Computed values

Compound  Space group  System  Method  Remark  Result
amorphous InGaZnO4 (a-InGaZnO4)  -  O atom (bonded to 1 In, 1 Ga and 1 Zn; 3.47 Å from the defect) at an O vacancy holding one H (charge -1; as H on metal; the missing O was bonded to 2 In and 2 Zn; nearest metals In at 2.0 Å, Zn at 2.0 Å, In at 2.5 Å, Zn at 2.8 Å and Ga at 3.6 Å)  LAK on r2SCAN geometries  such values missed their lab check; a learned potential made the glass; it may ionize in a larger cell; metals trap two of the electrons, and in HSE06 such forms are almost never as stable as charge +1  ¹⁷O QCC (C_Q) 4.75 MHz
wurtzite Al0.75Sc0.25N with Ti on 18.8% of the cation sites and compensating vacancies on 6.25% of the cation sites  -  stress-free, one quasi-random Al24Sc12Ti9N48 cell  HSE06  not checked against measurements  unit-cell edge length a 3.328 Å; c 4.710 Å
L10 GaTi  P4/mmm, No. 123  single-crystalline, (101) top surface, in-plane current with I ⟂ [010], specularity parameter p = 0 at all surfaces  r2SCAN + a Boltzmann size-effect model  not checked against measurements; its bulk resistivity comes from a calculation that missed its lab check  295 K resistivity of a 5 nm-thick film 34.4 uOhm cm; 295 K resistivity of a 10 nm-thick film 27.5 uOhm cm; 295 K resistivity of a 20 nm-thick film 23.9 uOhm cm
the gas-phase reaction GaH2Et → GaH3 + C2H4  -  -  PBE0-D3(BJ)  -  modulus of the imaginary harmonic frequency of the transition structure 789 cm^-1; interatomic distance between carbon and hydrogen in the transition state, for the bond that breaks 1.701 Å; interatomic distance between gallium and carbon in the transition state, for the bond that breaks 2.159 Å; d(Ga-H) of the forming bond in the transition state 1.658 Å
the gas-phase dissociative electron attachment e⁻ + Ga(allyl)Me → Ga(allyl)⁻ (rearranged) + CH3  -  -  PBE0-D3(BJ)//ωB97X-D3(BJ)  not checked against measurements  thermodynamic threshold energy at 0 K 1.12 eV
hydroxylated β-Ga2O3(010), with 5.8 terminal OH and 5.8 bridging OH per nm²  -  reaction O-H* + InMe2(dmp) → O-InMe(dmp)* + CH4 (first ligand exchange; dmp = 3-dimethylaminopropyl), 1.37 nm² cell  r2SCAN+rVV10  not checked against measurements; other bonds change too  reaction energy from separated reactants to separated products -1.73 eV; product-complex energy relative to the separated reactants (products adsorbed, not yet desorbed) -1.97 eV; desorption energy of the gaseous product 0.24 eV
isolated slab with 8 metal-atom layers built from bulk P42/nmc Hf0.5Zr0.5O2 in the (110) orientation  -  planes indexed in a 3.6 × 3.6 × 5.2 Å lattice, alternating hafnium and zirconium planes, 2 F replacing oxygen at each of 2 site(s) per 26 Å² per face  r2SCAN+rVV10  not checked against measurements; it may have no barrier to the lower form; only metastable  mean Bader charge of the cations in cation layer 7 from the higher-vacuum-level face 2.68 e; mean Bader charge of the cations in cation layer 8 from the higher-vacuum-level face 2.77 e
aqueous cleavage of the Al-O bond of Al(OH)2(H2O)-OSi(OH)3 (a cluster model of a silicate of Al) by HO2⁻ (keeping its O-O bond)  -  3 added explicit waters, c(etchant) = 1 mol/L, via initial addition of the new group to the metal  PBE0-D3(BJ)/SMD//B3LYP-D4  this method missed its lab check; the change with temperature is unreliable; the metal has fewer neighbors than in many solids, so may react far more easily than its film; the metal may hold too few waters; ωB97M-V's barriers on metals are below measured ones; forms with a further bridge, which can be much lower, were left out  lg(k/s⁻¹) per bond from Eyring theory at 80 °C and c(etchant) = 1 mol/L 2.6
H-covered Si(001)-(2×1) with unrebonded SB step edges, apart from the reacting sites  -  reaction SiH3CH3(g) → SiH3* + CH3* (dissociative adsorption) at two neighbouring atoms of a step's edge (bare Si and bare Si), slab model with a 4.73 nm² lateral cell  RPBE//r2SCAN+rVV10  not checked against measurements  E_ads of the unreacted molecule (negative = bound) 0.22 eV; energy change on going from the separated reactants to the product -1.42 eV
c-Ge (Fd-3m) at a substitutional As doping level of 3.4×10²⁰ cm⁻³ (atomic fraction 0.781%)  -  periodic neutral impurities, r2SCAN lattice of the undoped host, spin-orbit coupling neglected, conduction band minimum taken at the L point  LAK on r2SCAN geometries  not checked against measurements  number of free electrons donated by each dopant atom 1
a Si dangling bond (backed by three O) near the interface of SiO2 on Si(001) (model 4)  -  3.3 Å into the amorphous SiO2 from interface 1  HISS  one site in one model; shallow levels aren't counted; its depth differs with its charge  ground-state charge state in the p-type limit (E_F at the Si VBM) 1 e; stable charge q with the Fermi energy at the bottom of the Si conduction band 0.00 e
W_2 on the (101) surface of α-cristobalite SiO2 bearing 4.9 Cl atoms per nm²  -  lowest-energy structure found, unreacted with the surface  HSE06+D3(BJ)//r2SCAN+rVV10  the same calculation in r2SCAN+rVV10 missed its lab check; rests on an intact structure that is metastable against reacting with the surface  per-atom dissociation energy of the supported cluster into isolated adatoms 1.67 eV; ΔE for detaching one adatom to infinite separation on the surface 3.35 eV; E_b = (E_slab + n E_atom − E_cluster/slab)/n 2.13 eV